Simulation summary

dissociative electron attachment to gas-phase WSCl<sub>4</sub> yielding S⁻ and WCl<sub>4</sub> was studied in r²SCAN-D4//ωB97X-D3(BJ) (remark: not checked against measurements), where its thermochemical threshold at 0 K equals 2.14 eV. the aqueous equilibrium [CeF5]²⁻ + H2O ⇌ [CeF5(OH)]³⁻ + H⁺ was studied in ωB97M-V/SMD//B3LYP-D4 with no outer waters and a literature proton hydration energy (remark: this method missed its lab check; the method's mean absolute error on like measurements is 4.1 log units), where its ionisation constant pKa at 25 °C equals 18.1 and its ΔG°_rxn(25 °C) equals 103.4 kJ mol⁻¹. Within hybrid DFT (HSE06), STHs (O-O peroxide defect, q = +2) in a-In-Ga-O (In/Ga = 1/1) (on atoms within a few Å of an O site at the top of the valence band, originally bonded to Ga at 1.85 Å, In at 2.06 Å, In at 2.16 Å) (remark: a learned potential made the glass; not checked against measurements, and a related check on crystals missed; one site in one model) is found to have a (2+/0) CTL below the CBM of 1.66 eV and a (2+/0) CTL above the VBM of 1.11 eV. Within r²SCAN+rVV10, monoclinic (P21/c) HfO2 with Si on 6.25% of the cation sites, with the dopants filling adjacent cation planes in turn, normal to the polar phase's b axis (stress-free, Hf30Si2O64 cell) is found to have a beta angle of the monoclinic unit cell of 99.2 degrees and a V per cation of 34.04 Å³. Within HSE06 on r²SCAN geometries, one Rh interstitial in FSG (SiOF) with 7% F (charge +3, Fermi level at mid-gap, mean over cells' lowest sites) (remark: not checked against measurements; the glass is a bond-switching model) is found to have an insertion energy relative to an isolated Rh atom of 5.87 eV. Within r²SCAN-D4//ωB97X-D3(BJ), the gas-phase ion-pair formation e⁻ + GeMeBr2 → GeMeBr⁺ + Br⁻ + e⁻ (remark: not checked against measurements) is found to have a thermochemical threshold at 0 K of 7.48 eV. Within optB88-vdW//rev-vdW-DF2, AlH<sub>2</sub>(ads) on IrAl(110) with Al/Ir termination (remark: the same calculation in rev-vdW-DF2 missed its lab check; a bond is so stretched that an adsorbate may be little more than its pieces) is found to have an energy of formation from Al(s) and H<sub>2</sub>(g) of -1.94 eV. Within LAK on r²SCAN geometries, an O atom (bonded to 4 In at 2.13 to 2.37 Å) in non-crystalline In–Ga–Zn oxide with [In]:[Ga]:[Zn] = 4:1:1 (defect-free, quenched sample 2) (remark: such values missed their lab check; a learned potential made the glass) is found to have a ¹⁷O quadrupole coupling C_Q (eQV_zz/h) of -2.47 MHz. a freestanding HfO<sub>2</sub> membrane with (111) faces and 8 cation layers, derived from the monoclinic P21/c polymorph (with 4 H2O taken up on each face per 49 Å² cell) was studied in LDA on r²SCAN+rVV10 geometries (remark: not checked against measurements), where its excess energy over the bulk monoclinic (P21/c) polymorph and free H<sub>2</sub>O molecules at 0 K equals -101.1 meV per cation. the gas-phase protolysis Si(CH3)3(N(CH3)2) + N2H4 → Si(CH3)3(NHNH2) + HN(CH3)2 was studied in transition-state theory with Eckart tunneling on ωB97M-V//ωB97X-D3(BJ) (remark: this method missed its lab check on rates), where its log₁₀[k<sub>∞</sub>(100 °C)/(cm³ molec⁻¹ s⁻¹)] equals -33.1, its log₁₀[k<sub>∞</sub>(200 °C)/(cm³ molec⁻¹ s⁻¹)] equals -29.3, its log₁₀[k<sub>∞</sub>(300 °C)/(cm³ molec⁻¹ s⁻¹)] equals -26.9 and its log₁₀[k<sub>∞</sub>(400 °C)/(cm³ molec⁻¹ s⁻¹)] equals -25.1. MoO(OH)I<sub>2</sub>* dissociation into MoOI<sub>2</sub>* and OH* on Mo(110) was studied in rev-vdW-DF2 (remark: further bonds break past the saddle), where its transition-state Mo–O bond length for the bond being broken equals 2.51 Å, its ν<sub>imag</sub> of the transition state (magnitude, slab frozen) equals 64 cm-1, its net charge on the adsorbate at the saddle point (Bader partitioning) equals -1.83 e and its ZPE correction to the forward barrier equals -0.01 eV. Within r²SCAN+rVV10, the reaction N-H* + Ru(EtCp)2 → N-Ru(EtCp)* + EtCpH (Ru(EtCp)2 = bis(ethylcyclopentadienyl)ruthenium) at a full inhibitor layer of hexafluoroacetylacetone (enol) (bound by Hhfac + NH2* → C5HO2F6* + NH3; 1.7 per nm²) on amorphous Si3N4 with 4.3 NH2 and 4.3 NH per nm² (1.16 nm² cell) (remark: one patch of a glass that a learned potential made; the slab has a lower form) is found to have a d<sub>TS</sub>(H–C), reacting atoms of 1.26 Å, a d<sub>TS</sub>(Ru–N), reacting atoms of 2.19 Å, a d<sub>TS</sub>(N–H), reacting atoms of 1.43 Å, a d(Ru–C)_TS, shortest of 5 reacting pairs of 2.15 Å and a reacting Ru-C distance at the transition state, longest of 5 of 3.01 Å. Within harmonic transition-state theory on rev-vdW-DF2, the reaction Ru(CH2CHCHCH2)(PhEt)* → Ru(cyclo[C(CHCH3)CHCHCHCHCH])(CH2CHCHCH2)* + H* on Ru(10-11) (PhEt: ethylbenzene) (remark: this method missed its lab check on barriers; a bond is so stretched that an adsorbate may be little more than its pieces; the barrier may be far too high, as the path may not begin at the reactant's lowest pose) is found to have a lg(k<sub>rev</sub>/s⁻¹) at 300 °C, site-normalised, unit coverages of 1.1. Within scalar-relativistic ωB97M-V, an isolated pair of neutral Be and F atoms (lowest electronic state found, head-on collision, by centre-of-mass energy) (remark: not checked against measurements) is found to have an apsis of the collision at 1000 eV of 0.1894 Å and an apsis of the collision at 3000 eV of 0.0984 Å. the reaction Al(acac)I2* → Al(acac)I* + I* on Al-terminated θ-CuAl2(001) (acac: acetylacetonate) was studied in rev-vdW-DF2 (remark: this method missed its lab check; an adsorbate has partly split), where its reaction barrier measured from the adsorbed reactant equals 0.08 eV. Within r²SCAN+rVV10, wurtzite AlN alloyed with Ca and Hf at 16.7% and 16.7% of the cation sites, respectively ((0001) film at -3% biaxial strain, one quasi-random Al32Ca8Hf8N48 cell, single domain) (remark: not checked against measurements) is found to have a stiffness coefficient C11 of 291 GPa, a stiffness coefficient C12 of 145 GPa, a stiffness coefficient C13 of 125 GPa, a stiffness coefficient C33 of 289 GPa and a stiffness coefficient C44 of 62 GPa. Within r²SCAN-D4//ωB97X-D3(BJ), the gas-phase dissociative ionization e⁻ + InMe2(NiPr2) → InMe2 + NiPr2⁺ (rearranged) + 2 e⁻ (remark: not checked against measurements) is found to have a thermochemical threshold at 0 K of 7.64 eV. Within r²SCAN+rVV10, the etch step (*O)TiF3 + HF(g) → *OH + TiF4(g) (HF breaking the last Ti-O back bond; once the site has reacted with 2 HF; Ti in place of the reacting Si atom; the site also has a dative bond to *OH) on hydroxylated α-cristobalite SiO<sub>2</sub>(101) (4.9 OH/nm², single silanols) (1.63 nm² cell) is found to have a length of the new oxygen–hydrogen bond in the reaction product of 0.97 Å. gaseous GeMe2(OMe) (name: methoxodimethylgermanium) was studied in binary-encounter-Bethe (BEB) theory on Hartree-Fock orbitals with an ωB97M-V threshold (remark: not checked against measurements), where its total electron-impact ionization cross section at the peak equals 13.5 Å² and its energy of the electron-impact ionisation cross-section maximum equals 74 eV. Within LAK ΔSCF on r²SCAN geometries, a Zn atom (neighbours O at 1.89, 1.95 and 2.04 Å; H at 1.74 Å; nearest metal Ga at 3.02 Å; 1.74 Å from the defect) at an O vacancy holding one H (charge -1; as H on metal; the missing O was bonded to 1 In and 2 Zn; nearest metals Zn at 1.9 Å, In at 2.2 Å, Zn at 2.4 Å, Ga at 3.0 Å and Zn at 3.5 Å) in InGaZnO<sub>4</sub> in the amorphous phase (remark: not checked against measurements; a learned potential made the glass; metals trap two of the electrons, and in HSE06 such forms are almost never as stable as charge +1; without the cell's charged background, about 0.2 eV higher per unit of positive charge) is found to have a Zn 2p core-level binding energy shift relative to the Zn average in the defect-free film of 0.21 eV. Within ωB97M-V//ωB97X-D3(BJ), the gas-phase dissociative ionization e⁻ + CCl3I → CCl2I + Cl⁺ + 2 e⁻ is found to have a thermochemical threshold at 0 K of 15.88 eV. the gas-phase dissociative electron attachment e⁻ + SnFBr → SnF + Br⁻ was studied in r²SCAN-D4//ωB97X-D3(BJ) (remark: not checked against measurements), where its thermochemical threshold at 0 K equals 0.24 eV. Shear displacement of 1/6[11-2] across the (111) slip plane in boron arsenide (space group F-43m) (in the glide set, under 3% compressive strain along the plane's normal, counting the work against that constant stress) was studied in DFT (r2SCAN), where its magnitude of the slip vector equals 1.953 Å. the gas-phase dissociative electron attachment e⁻ + P(vinyl)2 → P(vinyl) + C2H3⁻ was studied in ωB97M-V//ωB97X-D3(BJ) (remark: not checked against measurements), where its thermochemical threshold at 0 K equals 2.48 eV. A vacancy on the Mo sublattice at the (110)-plane stacking fault in molybdenum disilicide (space group I4/mmm) (with a shift of 1/4[1-11]) was studied in DFT (r2SCAN) (remark: not checked against measurements), where its E<sub>seg</sub> at the site nearest the fault plane, negative for binding equals 0.317 eV and its E<sub>seg</sub> at the most stable site near the fault, negative for binding equals -0.330 eV. A P-on-Al substitution in α-alumina (net spin 0 μB at charge +2 and 1 μB at charge +1) was studied in DD-r²SCAN (remark: one charge is never the lowest (negative U); such values missed their lab check), where its full width at half maximum of the emission band at 0 K for hole capture at charge +1 equals 0.78 eV. Within optB88-vdW//r²SCAN+rVV10, the reaction Hf(MeCp)2Me(OMe) → Hf(MeCp)2(OMe)* + Me* (Hf(MeCp)2Me(OMe) = methoxo(methyl)bis(methylcyclopentadienyl)hafnium) at a full inhibitor layer of acetic acid (bound by AcOH → C2H3O2* + ½ H2; 6.7 per nm²) on bare Cu(111) (1.48 nm² cell) (remark: not checked against measurements; a product has no bond to the surface, and might desorb; the inhibitors move aside, over an unknown barrier) is found to have a reaction energy from the separated reactants to the adsorbed products of 0.85 eV. A complex of a Mg-on-Hf substitution and a N-on-O substitution in ordered Hf<sub>0.5</sub>Zr<sub>0.5</sub>O<sub>2</sub> (space group Pc) (polar orthorhombic phase, Hf and Zr in alternate (001) planes, charge -1, on the O site with 2 Hf at 2.04 to 2.14 Å and 1 Zr at 2.17 Å) was studied in DFT (r2SCAN), where its net Bader charge of one oxygen atom located 4.0 Å from the centre of the defect equals -1.33 e and its net Bader charge of one zirconium atom located 4.2 Å from the centre of the defect equals 2.66 e. Within r²SCAN+rVV10//rev-vdW-DF2, the reaction chain-C6* → 2 CCC* on Si-terminated IrSi(011) (axes b < a < c) (chain-C6: a chain of bare carbon atoms) (remark: the same calculation in rev-vdW-DF2 missed its lab check) is found to have a reaction barrier measured from the adsorbed reactant of 1.04 eV. Within r²SCAN-D4//ωB97X-D3(BJ), the gas-phase ion-pair formation e⁻ + Co(MeCp)2 → Co(MeCp)⁺ + MeCp⁻ + e⁻ (remark: not checked against measurements) is found to have a thermochemical threshold at 0 K of 9.05 eV. A S-on-C substitution in beta-silicon carbide (charge +2, no free-carrier scattering, 1e20 defects/cm³) was studied in HSE06 (partly with r²SCAN force constants) + T-matrix and Boltzmann transport (remark: the same calculation in r2SCAN missed its lab check on dopants that give free carriers), where its mean inverse phonon lifetime at 2 THz from the defect mass difference alone equals 0.035 ns⁻¹, its mean inverse phonon lifetime at 3 THz from the defect mass difference alone equals 0.19 ns⁻¹, its mean inverse phonon lifetime at 4 THz from the defect mass difference alone equals 0.72 ns⁻¹, its mean inverse phonon lifetime at 6 THz from the defect mass difference alone equals 5.8 ns⁻¹, its mean inverse phonon lifetime at 8 THz from the defect mass difference alone equals 30 ns⁻¹ and its mean inverse phonon lifetime at 12 THz from the defect mass difference alone equals 17 ns⁻¹. Within ωB97M-V//ωB97X-D3(BJ), the gas-phase ion-pair formation e⁻ + Rh(C5Me5)(C2H4) → Rh(C5Me5)⁻ + C2H4⁺ + e⁻ (remark: not checked against measurements) is found to have a thermochemical threshold at 0 K of 11.66 eV.